structurally rearranged OH-functionalized amorphous InGaZnO4 that has adsorbed 5.2 HF molecules per square nanometer, surface unit cell of 1.16 nm²
functional: r2SCAN+rVV10
remark: a rebuilt layer, which a real surface needn't reach; from a provisional projection; one patch of a glass that a learned potential made
mean ICOHP of the intact back bonds to Ga, In, Zn before the modification (surface O bonded to 1 H of the added atoms): -4.74 eV
mean ICOHP of the intact back bonds to Ga, In, Zn after the modification (surface O bonded to 1 H of the added atoms): -3.58 eV